[r2SCAN+rVV10] amorphous WO3 with an OH density of 4.1 nm⁻², as a model of native W oxide, reaction C5H13O3Si* + H2 → C5H14O3Si + H* at a full inhibitor layer of trimethoxy(propyl)silane (bound by Si(nPr)(OMe)3 + H* → SiC5H13O2* + CH4O; 2.0 per nm²), cell footprint 1.46 nm² (remark: one patch of a glass that a learned potential made; the reference surface relaxed to a lower form): interatomic distance across the newly formed H–W bond in the relaxed product = 1.73 angstrom